DFT results

Compound & Space group & Method & ΔH$_f$ [eV atom⁻¹] & experiment \\
\hline
Mn2Ir5AlB2 & P4/mbm & r2SCAN & -0.6 & - \\
Cu$_3$Zn & Pmmn, orthorhombic & r2SCAN & -0.1 & Cu3Zn (phase not stated): formation enthalpy -30.1 kJ/mol (298 K) \\
Pd$_2$As$_2$O$_7$ & C2/m, monoclinic & r2SCAN & -0.9 & - \\
Sr$_2$HgBiAs & P2$_1$/m, monoclinic & r2SCAN+rVV10 & -0.9 & - \\
SrAu$_2$Zn & Pnma, orthorhombic & r2SCAN & -0.6 & - \\
RbCrS$_2$ & R-3m, rhombohedral & r2SCAN & -1.2 & - \\
NaPrP$_2$S$_6$ & P2$_1$/c, monoclinic & r2SCAN & -1.1 & - \\
Cs$_4$NaCuO$_2$Se & P4/mmm, tetragonal & r2SCAN+rVV10 & -1.2 & - \\
Ta$_2$NbB$_2$ & P4/mbm, tetragonal & r2SCAN & -0.7 & - \\
ScPd$_8$Bi$_2$ & Immm, orthorhombic & r2SCAN & -0.5 & - \\
KCrSn2Br8 & P-1 & r2SCAN+U+rVV10 & -1.0 & - \\
C$_7$H$_{14}$ClNS$_2$Sn & P-1, triclinic & r2SCAN+rVV10 & -0.2 & - \\